Calculated properties

low-density non-crystalline InGaZnO4 (mass density 5.53 g/cm³), Zn atom (neighbours O at 1.88, 1.91 and 2.00 Å; nearest metal Zn at 3.10 Å; 2.26 Å from the defect) at an O vacancy (charge +2; the missing O was bonded to 1 Ga and 2 Zn; nearest metals Zn at 2.3 Å, Ga at 2.3 Å, Ga at 3.0 Å, Zn at 3.2 Å and Ga at 3.8 Å) by LAK ΔSCF on r²SCAN geometries (remark: not checked against measurements; a learned potential made the glass; includes a lasting rearrangement of the glass; without the cell's charged background, about 0.2 eV higher per unit of positive charge) => Zn 2p binding energy relative to the average for zinc in the defect-free film 1.04 eV